| Crystal | Case | Theory | Remark | Bond strength (BDE, 0 K) [eV] |
|---|---|---|---|---|
| gas-phase dissociation LaCl2(NHtBu) → LaCl2 + NHtBu | - | CCSD(T)//ωB97X-D3(BJ) | not checked against measurements | 4.09 |
| gas-phase dissociation Y(NH2)(NMe2)2 → Y(NH2)(NMe2) + NMe2 | - | r²SCAN-D4//ωB97X-D3(BJ) | not checked against measurements | 3.33 |
| reaction Mn(CF3)(CO)4(g) → Mn(CO)4(g) + CF3(g) | - | r²SCAN-D4//ωB97X-D3(BJ) | not checked against measurements; a ground state's spin is unsure | 2.59 |
| gas-phase dissociation SiH3(NsBu2) → SiH3 + NsBu2 | - | CCSD(T)//ωB97X-D3(BJ) | not checked against measurements | 3.71 |
| gas-phase dissociation CoCp(CO)(py) → CoCp(py) + CO | py: pyridine | r²SCAN-D4//ωB97X-D3(BJ) | not checked against measurements; a ground state's spin is unsure | 1.44 |
| dissociation of AsCl2(NiPr2) into AsCl(NiPr2) and Cl in the gas phase | - | PBE0-D3(BJ)//ωB97X-D3(BJ) | not checked against measurements | 3.32 |
| gas-phase homolytic dissociation of AlCl3(thf) into AlCl2(thf) and an Cl atom | thf: tetrahydrofuran | CCSD(T)//ωB97X-D3(BJ) | not checked against measurements | 5.39 |
| gas-phase dissociation Co(vtms)(CO)(NO) → Co(CO)(NO) + SiMe3(vinyl) | vtms: vinyltrimethylsilane | ωB97M-V//ωB97X-D3(BJ) | not checked against measurements; spin-contaminated | 1.45 |
| gas-phase dissociation Zr(OMe)4(NHMe2) → Zr(OMe)3(NHMe2) + OCH3 | - | B2GP-PLYP-D3(BJ)//ωB97X-D3(BJ) | not checked against measurements | 4.93 |
| gas-phase dissociation TeMePh → TePh + CH3 | - | CCSD(T)//ωB97X-D3(BJ) | not checked against measurements | 2.16 |
| gas-phase dissociation ScH(iPr)2 → Sc(iPr)2 + H | - | B2GP-PLYP-D3(BJ)//ωB97X-D3(BJ) | not checked against measurements | 3.23 |
| CoCl2(thf) → CoCl2 + thf in the gas phase | thf: tetrahydrofuran | ωB97M-V//ωB97X-D3(BJ) | not checked against measurements | 1.00 |